DFT results

rev-vdW-DF2 gives the band of the bend of OH bonded to Ga and In (one mode per cell) at the reacting site after the step O-H* + Si2Cl6 → O-Si(SiCl3)Cl2* + HCl (SiCl3 = trichlorosilyl) on amorphous InGaZnO4 with 6.9 OH/nm² (in-plane cell area of 1.2 nm²) (remark: not checked against measurements; one small patch, and a learned potential made the glass; the product may have lower forms) an IR intensity per cell with the field normal to the surface of 1.1 km/mol. rev-vdW-DF2 gives the band of the antisymmetric N-H stretch of NH2 bonded to Si (one mode per cell) at the reacting site after the step Ru(dmbd)(CO)3 → Ru(dmbd)(CO)2* + CO (dmbd = 2,3-dimethylbutadiene) on β-Si3N4(0001) (NH2: 6.0 nm⁻², NH: 6.0 nm⁻²) (in-plane cell area of 1.5 nm²) (remark: not checked against measurements; the product may have lower forms) an IR intensity per cell with the field normal to the surface of 0.5 km/mol. r2SCAN+rVV10 predicts that the band of the Mo-O stretch of O bonded to Co and Mo (one mode per cell) at the reacting site after the step MoO2Cl2 → MoO2Cl* + Cl* on Co(0001) (clean) (in-plane cell area of 0.8 nm²) (remark: not checked against measurements; the product may have lower forms) has an IR intensity per cell with the field normal to the surface of 2.1 km/mol. DFT-PBEsol predicts that the band of the wag of BH2 bonded to two Si (one mode per cell) at the reacting site after the step BH3(g) → BH2* + H* (at neighbouring atoms of two dimers in one row (bare Si and bare Si)) on Si(001)-(2×1) slab with the remaining surface sites passivated by hydrogen (in-plane cell area of 2.4 nm²) (remark: not checked against measurements; the product may have lower forms; rough, from few k-points) has an IIR per cell (in-plane, x + y) of 51 km/mol. DFT-PBEsol predicts that the band of the symmetric Si-Cl stretch of Cl bonded to Si (mixed with the motion of the slab's own bonds; skeletal bend at Al bonded to six O; one mode per cell) at the reacting site after the step O-H* + Si(nPr)Cl3 → O-Si(nPr)Cl2* + HCl on hydroxylated α-Al2O3(0001) slab bearing 15.3 bridging OH per square nanometer of surface (in-plane cell area of 1.4 nm²) (remark: not checked against measurements; the product may have lower forms; less sure, as it couples to atoms that were held) has an IR intensity per cell with the field normal to the surface of 0.0 km/mol. DFT-PBEsol predicts that the band of the O-H stretch of weakly hydrogen-bonded OH bonded to Si (one mode per cell) at the reacting site before the step O-SiMe3* + SiH(NMe2)3 → O-SiH(NMe2)2* + SiMe3(NMe2) (earlier: SiMe3(NMe2) binds at O-H and loses NMe2 as HNMe2) on hydroxylated α-cristobalite SiO2(101) (single silanols, 4.9 OH/nm²) (in-plane cell area of 1.6 nm²) (remark: not checked against measurements) has an IR intensity per cell with the field normal to the surface of 16 km/mol. rev-vdW-DF2 gives the band of the twist of NH2 bonded to Ga and Hf (mixed with the rock of NH2 bonded to Ga; one mode per cell) at the reacting site after the step N-H* + HfCl4 → N-HfCl3* + HCl on saturated GaN(10-10) with one Ga–NH2 bond per topmost Ga and one N–H bond per topmost N (in-plane cell area of 1.0 nm²) (remark: not checked against measurements; the product may have lower forms) an IR intensity per cell with the field normal to the surface of 5.6 km/mol. DFT-PBEsol gives the band of the antisymmetric Hf-O stretch of O bonded to three Hf (mixed with the symmetric Hf-O stretch of OH bonded to two Hf; the 3rd highest in wavenumber of 3 such; one mode per cell) at the reacting site after the step O-H* + HfCl4 → O-HfCl3* + HCl on hydroxylated m-HfO2(001) with 7.6 bridging OH/nm² (in-plane cell area of 1.1 nm²) (remark: not checked against measurements; the product may have lower forms; less sure, as it couples to atoms that were held) an IR intensity per cell with the field normal to the surface of 0.3 km/mol. r2SCAN+rVV10 gives the band of the Ge-S stretch of SH bonded to Ge (mixed with the Ge-S stretch of S bonded to Ge and Si; 2 modes per cell) at the reacting site after the step S-H* + SiMe3(NMe2) → S-SiMe3* + HNMe2 on Ge(100)-(2×1), with one SH and one H on each dimer, and every SH on the same side of the row (1.3 nm² cell) (remark: not checked against measurements; the product may have lower forms) an IR intensity per cell with the field normal to the surface of 10 km/mol. DFT-PBEsol predicts that the band of the La-O stretch of O bonded to Hf and three La (the higher in wavenumber of 2 such; one mode per cell) at the reacting site after the step O-H* + O-HfCl3* → (O)2HfCl2* + HCl (earlier: HfCl4 binds at O-H and loses Cl as HCl) on hydroxyl-covered (0001) facet of hexagonal-phase La2O3 (10.0 OH/nm²) (in-plane cell area of 1.2 nm²) (remark: not checked against measurements; one of several forms of this termination; the product may have lower forms; less sure, as it couples to atoms that were held) has an IR intensity per cell with the field normal to the surface of 17 km/mol. DFT-PBEsol predicts that the band of the W-O stretch of O bonded to Hf and two W (one mode per cell) at the reacting site after the step HfCl4 → HfCl3* + Cl* on O-covered W(110) (2×1, 0.5 ML, threefold hollows) (in-plane cell area of 1.1 nm²) (remark: not checked against measurements; the product may have lower forms) has an IR intensity per cell with the field normal to the surface of 4.3 km/mol. rev-vdW-DF2 predicts that the band of the umbrella of CH3 bonded to three Ru (one mode per cell) at the reacting site after the step GaMe3 → GaMe2* + Me* on bare Ru(0001) (1.0 nm² cell) (remark: not checked against measurements; the product may have lower forms) has an IR intensity per cell with the field normal to the surface of 11 km/mol. rev-vdW-DF2 gives the band of the antisymmetric Si-C stretch of CH3 bonded to Mo and Si (one mode per cell) at the reacting site after the step SiMe3(NMe2) → SiMe3* + NMe2* on Mo(110) (clean) (in-plane cell area of 1.1 nm²) (remark: not checked against measurements; the product may have lower forms) an IR intensity per cell with the field normal to the surface of 0.0 km/mol. DFT-PBEsol predicts that the band of the Al-O stretch of OH bonded to Al and Hf (one mode per cell) at the reacting site after the step O-H* + HfCl4 → O-HfCl3* + HCl on saturated AlN(10-10) with one Al–OH bond per topmost Al and one N–H bond per topmost N (in-plane cell area of 0.9 nm²) (remark: not checked against measurements; the product may have lower forms) has an IR intensity per cell with the field normal to the surface of 11 km/mol. rev-vdW-DF2 predicts that the band of the In-O stretch of O bonded to In and Mo (mixed with the skeletal bend at Mo bonded to As, Cl and two O; skeletal bend at In bonded to three As and O; one mode per cell) at the reacting site after the step MoO2Cl2 → MoO2Cl* + Cl* on bare InAs(110) (in-plane cell area of 1.6 nm²) (remark: not checked against measurements; the product may have lower forms) has an IR intensity per cell with the field normal to the surface of 1.1 km/mol. rev-vdW-DF2 predicts that the band of the Al-Cl stretch of Cl bonded to Al (one mode per cell) at the reacting site after the step AlCl3 → AlCl2* + Cl* on Ir(111) (clean) (in-plane cell area of 1.0 nm²) (remark: not checked against measurements; the product may have lower forms) has an IR intensity per cell with the field normal to the surface of 52 km/mol. DFT-PBEsol gives the band of the symmetric B-H stretch of BH2 bonded to two Si (one mode per cell) at the reacting site after the step B2H6(g) → BH3* + BH3(g) (at the two atoms of one dimer (bare Si and bare Si)) on otherwise H-terminated Si0.25Ge0.75(001)-(2×1) (in-plane cell area of 2.5 nm²) (remark: not checked against measurements; the product may have lower forms; rough, from few k-points) an IIR per cell (in-plane, x + y) of 1.5 km/mol.